| formula | symmetry | method | remark | ΔE_f [eV atom⁻¹] |
|---|---|---|---|---|
| Ag2GeTe3 | Imm2 | HSE06 | doubtful: it includes the strain energy of another functional's geometry | -0.14 |
| ScRuGa | Imma, No. 74 | r²SCAN | - | -0.64 |
| Mg5NiO6 | C2/m, No. 12 | r2SCAN+rVV10 | - | -2.72 |
| CaAlF6 | Fm-3m, No. 225 | r²SCAN | - | -3.38 |
| ZrNiCuSi2 | I-4m2, No. 119 | r2SCAN+rVV10 | doubtful: it includes the strain energy of another functional's geometry | -0.71 |
| NbZnI4 | C2/m, No. 12 | r2SCAN+rVV10 | - | -0.65 |
| TiNb3C3 | R3m, No. 160 | r2SCAN+SOC | - | -0.71 |
| KLi3TiS4 | P-43m | LDA | - | -1.50 |
| CdHgZn2Te4 | Cm, No. 8 | LDA | doubtful: it includes the strain energy of another functional's geometry | -0.26 |
| BiAs2PS6 | Pm, No. 6 | LDA | doubtful: it includes the strain energy of another functional's geometry | -0.24 |
| Mg2Cd3ZnS6 | C222 | LDA | doubtful: it includes the strain energy of another functional's geometry | -0.98 |
| TiRhCu | I4mm, No. 107 | LDA | doubtful: it includes the strain energy of another functional's geometry | -0.47 |